Simulation summary

We ran r2SCAN+rVV10 on ZnNa₂GeO₄ [Pc] and found that its maximum electromechanical coupling coefficient k_t² is 14.2 %, its piezoelectric charge coefficient d33 along the direction of its maximum is 19.8 pC/N, its piezoelectric coefficient e33 along the direction of its maximum is 1.02 C/m2, its maximum e31,f is 1.25 C/m2, its highest longitudinal piezoelectric g constant is 227.5 mV m/N and its highest thin-film figure of merit for energy harvesting (e31,f²/ε) is 23.2 GPa.

We ran r²SCAN on scandium carbodiimide [R3̄c] and found that its lattice thermal conductivity along the most conductive direction at room temperature (BTE, r2SCAN) is 6.43 W m-1 K-1.

We ran HSE on strontium thorium telluride (SrTh₂Te₅) [P2₁/c] and found that its theoretical VBM–CBM gap is 1.44 eV.

We ran r2SCAN+rVV10 on tetradymite (Bi2Te2S) [R-3m] and found that its lattice thermal conductivity along the a axis at room temperature from the Boltzmann transport equation with r2SCAN is 2.73 W m-1 K-1, its r2SCAN lattice thermal conductivity κL in the b direction at room temperature from the phonon Boltzmann equation is 2.73 W m-1 K-1, its phonon thermal conductivity along the c axis at room temperature from r2SCAN Boltzmann transport calculations is 0.78 W m-1 K-1, its r2SCAN BTE mean free path Λ50 at 50% thermal conductivity accumulation at room temperature is 33.1 nm, its average lattice thermal conductivity κL at room temperature without isotope scattering (Boltzmann transport equation, r2SCAN) is 2.09 W m-1 K-1 and its four-phonon scattering fraction for heat-carrying modes at room temperature from the Boltzmann transport equation with r2SCAN is 10.5 %.

We ran derived from AMSET without the carriers' screening of phonons (r2SCAN's bands fitted to HSE06's, with spin-orbit coupling), and from the phonons' Boltzmann equation (r2SCAN) on yttrium scandium nitride (Y₂ScN₃) [P3̄m1] and found that its dimensionless figure of merit at 900 K, optimised over electron concentration, with the phonon thermal conductivity scaled from 300 K is 0.365.

We ran Boltzmann equation in r2SCAN on SrZrB₂O₆ [R3̄] and found that its relative coherence contribution to the lattice thermal conductivity at room temperature (BTE, r2SCAN) is 6.27 %, its ratio of maximum to minimum directional lattice thermal conductivity at room temperature from the Boltzmann transport equation with the r2SCAN functional is 1.51, its κ_lat along the lowest-conductivity axis (T = 300 K, r²SCAN) is 3.48 W m-1 K-1, its r2SCAN BTE mode-averaged phonon linewidth normalized by frequency at room temperature is 2.26 % and its orientation-averaged phonon thermal conductivity at room temperature from r²SCAN Boltzmann transport calculations is 4.66 W m-1 K-1.

We ran r²SCAN on Mo₃Zr₃P₂N [P6̄2m] and found that its total magnetic moment per atom is 0.00 Bohr magnetons per atom.

When dysprosium chromium carbide (Dy₂Cr₂C₃) [C2/m] is calculated with r²SCAN, the bulk modulus B is 157 GPa.